Simulation summary

(001) AuGeP surface in C2, no. 5, terminated by Ge over Au by r2SCAN => surface energy γ 1.33 J/m²